(001)-(2×1) surface of Ge, clean away from the reaction site, reaction SiH2* → SiH* + H* (decomposition of an adsorbed fragment; the group's H moves to a surface Ge atom that is bonded to its site) bridging neighbouring atoms of two dimers in one row (Ge and Sn), 2.56 nm² surface cell
functional: RPBE//r2SCAN+rVV10
remark: not checked against measurements; other bonds change too; the initial surface has a lower form; the surface rearranged as it relaxed
reaction energy ΔE: 0.72 eV

the reaction CH2CH* → CH2* + CH* on Ni(111)
functional: optB88-vdW//rev-vdW-DF2
remark: not checked against measurements
ΔEr (each adsorbed species calculated separately): 0.06 eV

reaction Al(C2H5)2(Cp)* → Al(C2H5)(Cp)* + C2H5* on Al/Rh-terminated RhAl(110)
functional: r2SCAN+rVV10//rev-vdW-DF2
remark: this method puts whole depositions too far uphill
ΔEr (each adsorbed species calculated separately): -0.06 eV

dissociation of Ta(NH)Cl3* into Ta(NH)Cl2* and Cl* on N-terminated ε-TaN(10-11)
functional: optB88-vdW//rev-vdW-DF2
remark: this method puts whole depositions too far uphill
ΔEr (each adsorbed species calculated separately): -0.97 eV